Computed values

WMoS4, sheet by vdW-DF-cx => electron affinity (EA) 4.27 eV
ordered MoS1.5Se0.5, free-standing 2D crystal by r2SCAN (remark: doubtful) => electron affinity (EA) 4.09 eV
NiClI, free-standing 2D crystal by LAK (remark: doubtful) => electron affinity (EA) 4.07 eV
InGaSSe, free-standing 2D crystal by HSE06@PBE => electron affinity (EA) 4.07 eV
CdI2 (cadmium diiodide), free-standing 2D crystal, biaxial strain ε_∥ = -0.8% by LDA => electron affinity (EA) 4.03 eV
ordered AlTe0.5Se0.5, free-standing 2D crystal by LDA => electron affinity (EA) 3.84 eV
GeSe, sheet, +3% biaxial strain in its plane by HSE06 => electron affinity (EA) 3.38 eV
SnSO4 (tin(II) sulfate), free-standing 2D crystal by PBE => electron affinity (EA) 3.56 eV
BiSbTe3, sheet by WC => electron affinity (EA) 4.52 eV
NiV2O6 (nickel(II) metavanadate), free-standing 2D crystal, biaxial strain ε_∥ = +1.5% by PBEsol+U => electron affinity (EA) 4.43 eV
InBr (indium monobromide), free-standing 2D crystal by LDA => electron affinity (EA) 2.76 eV
Pt3TeS2Se3, free-standing 2D crystal, biaxial strain ε_∥ = -2% by PBE0@PBE => electron affinity (EA) 3.82 eV